At the r²SCAN level, KMnO4 (space group #62) shows a rigidity modulus of 7.0 GPa, a modulus of elasticity in tension of 18.9 GPa, a Poisson coefficient of 0.35, a mass per unit volume of 2.79 g/cm^3, a bulk modulus B of 20.7 GPa and a universal elastic anisotropy (A_U) of 3.9. Measurements on KMnO4 (Pnma) find a density of 2703 kg/m³ (orthorhombic, 298 K).